Simulation summary

We ran LAK on r²SCAN geometries on a Zn atom (bonded to 4 O at 1.93 to 2.04 Å) in amorphous In-Zn mixed oxide with a molar In-to-Zn ratio of 1:1 (quenched sample no. 3, free of defects) (remark: such values missed their lab check; a learned potential made the glass) and found that its nuclear quadrupole coupling constant C_Q of ⁶⁷Zn is -16.4 MHz.
We ran optB88-vdW//rev-vdW-DF2 on the reaction RuO(tmm)* → Ru(tmm)* + O* on Ru(10-15) (tmm: trimethylenemethane) (remark: this method puts whole depositions too far uphill) and found that its ΔE of reaction with adsorbates at infinite separation is -0.08 eV.